BeZnCd2S2Se2 [#6] by r2SCAN => average distance d_avg from Be to the 4 nearest atoms 2.229 angstrom, average distance d_avg from Zn to the 4 nearest atoms 2.383 angstrom